Computed values

With PET-MAD-S 1.6 (machine-learned potential), we obtain for Ta4NbC5 (P-6m2) a C44 of 48.73 GPa, a Poisson's ratio (Hill) of 0.304, a polycrystalline longitudinal sound velocity of 5.325 km/s, a polycrystalline transverse sound velocity of 2.823 km/s and a Debye temperature from elastic constants of 415.0 K.